The reaction Zr* + 4 F* + 2 Htfac(g) → Zr vacancy + ZrF2(tfac)2(g) + 2 HF(g) (tfac = trifluoroacetylacetonate) at a top Zr atom (originally bonded to 6 F; already out on the surface, 6.4 Å from its lattice site) on surface-fluorinated monoclinic ZrO2(-111) (F coverage: 18.0 atoms/nm²) (rebuilt surface, 1.33 nm² simulation cell) was studied in RPBE//r2SCAN+rVV10 (remark: r2SCAN+rVV10 missed its lab check on which materials etch; the surface has many rebuilt forms, and lower ones may exist; the surface is metastable, as it has a lower form), where its energy change of the overall reaction per etched atom equals 1.34 eV.